With PET-OMAD-S (machine-learned potential), we obtain for La₃SiI₅ (P1̄) a bulk modulus of 12 GPa. Calculations on rock-salt TiN (Fm3̄m) with DFT-PBEsol yield a bulk modulus of 302 GPa. Measurements on it find a bulk modulus of 292 GPa. With SevenNet-l3i5 (machine-learned potential), we obtain for LuTaO₄ (Cmmm) a bulk modulus of 185 GPa. Calculations on AgAu3 (Pm-3m) (on the lattice of CuAu3) with EAM (force field) yield a bulk modulus of 216 GPa.